{"formula": "MnFe₃PtNi₃", "sg": "Imm2", "xc": "HSE12s", "near-Fermi-level density of states (DOS, window half-width ≈ 0.4 eV) [states/eV per atom]": 0.301, "near-E_F spin polarization [%]": -32.35, "largest single-site spin moment (m_max) [μB]": 4.019}
{"formula": "Au₃In₄", "sg": "C2/m", "case": "neutral Au vacancy (next to 1 Au and 7 In), 28-atom cell", "xc": "HISS", "near-Fermi-level density of states (DOS, window half-width ≈ 0.4 eV) [states/eV per atom]": 0.331}
{"formula": "Au₁₂AgZn₃", "sg": "P4/mmm", "case": "neutral interstitial Au, 32-atom cell", "xc": "r2SCAN meta-GGA", "remark": "doubtful", "near-Fermi-level density of states (DOS, window half-width ≈ 0.4 eV) [states/eV per atom]": 0.255}
{"formula": "CaLa2SbN", "sg": "P4/mmm", "case": "neutral Ca vacancy, 30-atom cell", "xc": "GAM", "near-Fermi-level density of states (DOS, window half-width ≈ 0.4 eV) [states/eV per atom]": 0.966}
{"formula": "Mo6NiRh", "sg": "Pm-3", "xc": "HSE06 hybrid DFT", "near-Fermi-level density of states (DOS, window half-width ≈ 0.4 eV) [states/eV per atom]": 0.768}
{"formula": "TiCr₆P₄", "sg": "P-6m2", "case": "P-site As (6-fold site), 12.5% As", "xc": "vdW-DF", "near-Fermi-level density of states (DOS, window half-width ≈ 0.4 eV) [states/eV per atom]": 0.967}
{"formula": "Yb₂MnS₄", "sg": "I4₁/amd", "case": "S-site O, 1 in 16", "xc": "GGA-PBEsol", "remark": "doubtful; 4f moments left out", "near-Fermi-level density of states (DOS, window half-width ≈ 0.4 eV) [states/eV per atom]": 0.010, "M_tot per cell [μB]": 20, "near-E_F spin polarization [%]": 72.86}
{"formula": "ZrTiSe₄", "sg": "P2/m", "case": "Se-site Ge (next to 2 Ti and 1 Zr), 1 in 16", "xc": "r2SCAN meta-GGA", "near-Fermi-level density of states (DOS, window half-width ≈ 0.4 eV) [states/eV per atom]": 0.334}
{"formula": "platinum monoboride (PtB)", "sg": "R-3m", "case": "Pt-site Ni, 1 in 14", "xc": "HSE06 hybrid DFT", "remark": "doubtful", "near-Fermi-level density of states (DOS, window half-width ≈ 0.4 eV) [states/eV per atom]": 0.144}
{"formula": "CuCr₅Se₈", "sg": "I-4m2", "xc": "GGA-PBEsol", "near-Fermi-level density of states (DOS, window half-width ≈ 0.4 eV) [states/eV per atom]": 0.301, "near-E_F spin polarization [%]": 91.56, "largest single-site spin moment (m_max) [μB]": 3.194}
{"formula": "Hf₅Sn₄", "sg": "P6₃/mcm", "case": "Sn-site Bi (8-fold site), 1 in 16", "xc": "GGA-PBEsol", "near-Fermi-level density of states (DOS, window half-width ≈ 0.4 eV) [states/eV per atom]": 0.494}
{"formula": "CaCu₂O₃", "sg": "Pmmn", "case": "Ca-site Zn, 1 in 8", "xc": "HSE03", "remark": "doubtful: the cells may differ in a second way, such as a distortion that only some of them made, so their differences needn't come from the stated change", "near-Fermi-level density of states (DOS, window half-width ≈ 0.4 eV) [states/eV per atom]": 0.148}
{"formula": "HfZr2Ru3", "sg": "P4/mmm", "xc": "r2SCAN meta-GGA", "near-Fermi-level density of states (DOS, window half-width ≈ 0.4 eV) [states/eV per atom]": 0.281}
{"formula": "W₂TiSi₂C₅", "sg": "R3m", "case": "Si-site Ge (site 2 of 2), 1 in 8", "xc": "rev-vdW-DF2", "near-Fermi-level density of states (DOS, window half-width ≈ 0.4 eV) [states/eV per atom]": 0.406}
{"formula": "BaIn₆AlGa", "sg": "P4mm", "xc": "HSE06 hybrid DFT", "near-Fermi-level density of states (DOS, window half-width ≈ 0.4 eV) [states/eV per atom]": 0.419}
{"formula": "Ti₃WAl₂", "sg": "P4/mmm", "case": "neutral Ti on the W site, 24-atom cell", "xc": "HSE06 hybrid DFT", "near-Fermi-level density of states (DOS, window half-width ≈ 0.4 eV) [states/eV per atom]": 0.510}
{"formula": "Ta₃B₄", "sg": "Immm", "case": "B-site Ga (9-fold site), 1 in 20", "xc": "r2SCAN meta-GGA", "near-Fermi-level density of states (DOS, window half-width ≈ 0.4 eV) [states/eV per atom]": 0.270}
{"formula": "TiSnS₂Se₂", "sg": "C2/m", "xc": "rev-vdW-DF2", "remark": "doubtful: it relaxed to a cell whose proportions differ from the given one's by over 8%", "near-Fermi-level density of states (DOS, window half-width ≈ 0.4 eV) [states/eV per atom]": 0.369}
{"formula": "Cu3Ge", "sg": "P63/mmc", "case": "Li substituting for Cu, 1 in 18", "xc": "DFT-LDA", "near-Fermi-level density of states (DOS, window half-width ≈ 0.4 eV) [states/eV per atom]": 0.268}
{"formula": "mitrofanovite Pt₃Te₄", "case": "Pt-site Zr (next to 3 Pt and 3 Te), 1 in 12", "xc": "GGA-PBEsol", "near-Fermi-level density of states (DOS, window half-width ≈ 0.4 eV) [states/eV per atom]": 0.374}
{"formula": "Zr₂CuSi₄", "sg": "Cmcm", "case": "Zr-site Hf (10-fold site), 25% Hf", "xc": "r2SCAN meta-GGA", "near-Fermi-level density of states (DOS, window half-width ≈ 0.4 eV) [states/eV per atom]": 0.259}
{"formula": "Zr2Ru2Ir3Rh", "sg": "Fmmm", "xc": "GGA-PBEsol", "near-Fermi-level density of states (DOS, window half-width ≈ 0.4 eV) [states/eV per atom]": 0.965, "formation energy referenced to the P4/mmm phases of ZrRuIr₂ and ZrRuRh₂ [meV per atom]": 0.065}
{"formula": "Ni₃CuAl₄", "sg": "Im-3m", "case": "neutral Al on the Cu site, 32-atom cell", "xc": "AM05", "near-Fermi-level density of states (DOS, window half-width ≈ 0.4 eV) [states/eV per atom]": 0.309}
{"formula": "LaPd2Al2", "sg": "P4/nmm", "case": "Ag substituting for Pd (4-fold site), 1 in 16", "xc": "rev-vdW-DF2", "near-Fermi-level density of states (DOS, window half-width ≈ 0.4 eV) [states/eV per atom]": 0.717}
{"formula": "MgAg2TeSe4", "sg": "Imma", "case": "neutral Se-on-Ag antisite (site 1 of 2), 32-atom cell", "xc": "GGA-PBEsol", "remark": "doubtful", "near-Fermi-level density of states (DOS, window half-width ≈ 0.4 eV) [states/eV per atom]": 0.317}
{"formula": "Sc₂TiZnN", "sg": "P2/m", "case": "Zn-site Ga, 1 in 6", "xc": "r2SCAN meta-GGA", "near-Fermi-level density of states (DOS, window half-width ≈ 0.4 eV) [states/eV per atom]": 0.506}
{"formula": "Zn2V3O8", "sg": "C2/m", "case": "Nb substituting for V (site 1 of 2), 1 in 6", "xc": "GGA-PBEsol", "near-Fermi-level density of states (DOS, window half-width ≈ 0.4 eV) [states/eV per atom]": 0.323, "near-E_F spin polarization [%]": 38.44, "M_tot per cell [μB]": 1.964, "largest single-site spin moment (m_max) [μB]": 1.060}
{"formula": "Y₂IrRh", "sg": "Fm-3m", "xc": "r²SCAN+SOC", "near-Fermi-level density of states (DOS, window half-width ≈ 0.4 eV) [states/eV per atom]": 0.372}
{"formula": "TiSn₃S₄Se₄", "sg": "Pm", "xc": "rVV10", "near-Fermi-level density of states (DOS, window half-width ≈ 0.4 eV) [states/eV per atom]": 0.305}
{"formula": "Mn5Si3-type Zr5Si3", "sg": "P63/mcm", "xc": "r2SCAN meta-GGA", "near-Fermi-level density of states (DOS, window half-width ≈ 0.4 eV) [states/eV per atom]": 0.483}
{"formula": "Ni₆In₂SnSb", "sg": "P2", "xc": "optB88-vdW", "near-Fermi-level density of states (DOS, window half-width ≈ 0.4 eV) [states/eV per atom]": 0.603}
{"formula": "TiNbAl₂", "sg": "P4/mmm", "case": "neutral Ti on the Al site, 32-atom cell", "xc": "GGA-PBEsol", "near-Fermi-level density of states (DOS, window half-width ≈ 0.4 eV) [states/eV per atom]": 0.667}